We ran DFT-r2SCAN on Y2MgRh4Ga3 [P-4m2, no. 115] and found that its bare plasma frequency ωpl is 3.98 eV, its RMS Fermi velocity is 4.91 ×10⁵ m/s, its product of resistivity and mean free path is 15.6 ×10⁻¹⁶ Ω m², its lowest free-carrier plasma energy is 3.53 eV, its ħω_p (max) is 4.19 eV and its ρλ product along the best axis is 13.9 ×10⁻¹⁶ Ω m².

When SrRhCu2Ga4 [R-3m, no. 166] is calculated with DFT-r2SCAN, the bare plasma frequency ωpl is 5.06 eV, the RMS Fermi velocity is 7.44 ×10⁵ m/s, the product of resistivity and mean free path is 14.7 ×10⁻¹⁶ Ω m², the lowest free-carrier plasma energy is 1.07 eV, the ħω_p (max) is 6.15 eV and the ρλ product along the best axis is 10.0 ×10⁻¹⁶ Ω m².

We ran r2SCAN+rVV10 on Ra3MnN3 [P63/m, no. 176] and found that its bare plasma frequency ωpl is 1.57 eV, its RMS Fermi velocity is 2.92 ×10⁵ m/s, its product of resistivity and mean free path is 58.2 ×10⁻¹⁶ Ω m², its lowest free-carrier plasma energy is 0.16 eV, its ħω_p (max) is 2.71 eV and its ρλ product along the best axis is 19.5 ×10⁻¹⁶ Ω m².

When CaMg2Pd2 [I4/mmm, no. 139] is calculated with DFT-r2SCAN, the bare plasma frequency ωpl is 5.62 eV, the RMS Fermi velocity is 8.74 ×10⁵ m/s, the product of resistivity and mean free path is 14.3 ×10⁻¹⁶ Ω m², the lowest free-carrier plasma energy is 5.19 eV, the ħω_p (max) is 6.38 eV and the ρλ product along the best axis is 11.5 ×10⁻¹⁶ Ω m².

When LaRhPtIn [P-3m1, no. 164] is calculated with DFT-r2SCAN, the bare plasma frequency ωpl is 3.89 eV, the RMS Fermi velocity is 4.82 ×10⁵ m/s, the product of resistivity and mean free path is 16.8 ×10⁻¹⁶ Ω m², the lowest free-carrier plasma energy is 3.14 eV, the ħω_p (max) is 4.22 eV and the ρλ product along the best axis is 14.9 ×10⁻¹⁶ Ω m².

We ran DFT-r2SCAN on LaMnRuSi2 [I-4m2, no. 119] and found that its bare plasma frequency ωpl is 3.41 eV, its RMS Fermi velocity is 5.28 ×10⁵ m/s, its product of resistivity and mean free path is 22.8 ×10⁻¹⁶ Ω m², its lowest free-carrier plasma energy is 3.14 eV, its ħω_p (max) is 3.89 eV and its ρλ product along the best axis is 18.2 ×10⁻¹⁶ Ω m².

We ran DFT-r2SCAN on Y3Ni2PdAl3 [P-62m, no. 189] and found that its bare plasma frequency ωpl is 4.11 eV, its RMS Fermi velocity is 4.04 ×10⁵ m/s, its product of resistivity and mean free path is 12.8 ×10⁻¹⁶ Ω m², its lowest free-carrier plasma energy is 3.36 eV, its ħω_p (max) is 5.30 eV and its ρλ product along the best axis is 8.13 ×10⁻¹⁶ Ω m².

When BiCu2Te2 [P63/mmc, no. 194] is calculated with r2SCAN+rVV10, the bare plasma frequency ωpl is 3.39 eV, the RMS Fermi velocity is 5.66 ×10⁵ m/s, the product of resistivity and mean free path is 25.5 ×10⁻¹⁶ Ω m², the lowest free-carrier plasma energy is 3.38 eV, the ħω_p (max) is 3.42 eV and the ρλ product along the best axis is 25.0 ×10⁻¹⁶ Ω m².